a-Si₃N₄ with 4.3 NH₂/nm² and 4.3 NH/nm², N atom (bonded to 2 C and Zr, and to Si of the surface) of intact adsorbed ZrCp(NMe2)3, θ = 0.86 nm⁻² / HSE06 ΔSCF on r²SCAN+rVV10 geometries (remark: not checked against measurements; one small patch, and a learned potential made the glass; the surface is metastable, as it has a lower form; partly dissociated, with a bond stretched by over 18%; a bond of the surface opens) / N 1s core-level shift relative to N bonded to 2 C and Zr in gas-phase ZrCp(NMe2)3: 0.59 eV
OH-terminated amorphous SiO₂ (4.1 OH nm⁻²), N atom (in a molecule with no bond to the surface; bonded to 2 H and C; accepting an H bond from O) of intact adsorbed aniline, θ = 0.69 nm⁻² / HSE06 ΔSCF on r²SCAN+rVV10 geometries (remark: not checked against measurements; one small patch, and a learned potential made the glass; the surface is metastable, as it has a lower form) / N 1s photoemission binding-energy shift ΔEb from the N site bonded to 2 H and C in an isolated aniline molecule: 0.02 eV
wurtzite AlN (P63mc), Mo on Al's site, charge +3, atom: N with 1 Mo at 1.87 Å and 3 Al at 2.02 Å, 1.9 Å from the defect / HSE06 ΔSCF on r²SCAN geometries (remark: such values missed their lab check) / ΔEB(N 1s) relative to the perfect crystal: 2.94 eV
OH-terminated amorphous HfO₂ (6.7 OH nm⁻²), N atom (bonded to 2 C and Si, and to Hf of the surface) of intact adsorbed SiMe2(NMe2)2, θ = 0.84 nm⁻² / PBEsol ΔSCF on r²SCAN+rVV10 geometries (remark: not checked against measurements; one small patch, and a learned potential made the glass) / N 1s core-level shift with respect to N bound to 2 C and Si in gaseous bis(dimethylamino)dimethylsilane: -0.44 eV
disilicon dinitride oxide (Cmc2₁), titanium replacing silicon, charge 0, atom: N with 2 Si at 1.71 Å and 1 Ti at 1.87 Å, 1.9 Å from the defect / PBEsol ΔSCF on r²SCAN geometries (remark: such values missed their lab check) / ΔEB(N 1s) relative to the perfect crystal: -0.56 eV
bare a-InGaZnO₄, N atom (bonded to H and 2 Si, and to Ga of the surface; donating an H bond to O) of intact adsorbed SiMe3(NHSiMe3), θ = 0.86 nm⁻² / PBEsol ΔSCF on r²SCAN+rVV10 geometries (remark: not checked against measurements; one small patch, and a learned potential made the glass; a bond of the surface opens) / core-level N 1s binding-energy shift (relative to N bonded to H and 2 Si in gaseous SiMe3(NHSiMe3)): 1.37 eV